Simulation summary

With DFT (r2SCAN), we obtain for NaSbSe2 (space group R-3m) ((11-20)-plane biaxial strain: -0.75%) (remark: without LO-TO splitting) a highest phonon wavenumber at q = 0 (without LO–TO splitting) of 194 cm^-1. With hybrid DFT (HSE06), we obtain for Cu2CdSiS2Te2 (space group C2) (+1% [001] uniaxial strain) a longest Si–X distance (X = first-shell neighbor) of 2.164 Å and an average lateral strain of -0.374 %. Calculations on Sr2Pb4Te5S (space group C2/m) with hybrid DFT (HSE06) yield a calculated direct band gap of 1.773 eV. Calculations on Na3LiBe2S4 (space group Cm) with DFT-PBEsol yield an arithmetic mean of the Voigt and Reuss shear moduli of 11.48 GPa, a VRH Young's modulus of 31.51 GPa, a frequency of the highest optical mode at Γ in the computed cell of 583.9 cm^-1, a formation energy referenced to the Ibam phases of Na2BeS2 and Li2BeS2 of 15.29 meV per atom, a ν (Hill average) of 0.372 and a longitudinal sound speed in the polycrystalline material of 5.147 km/s.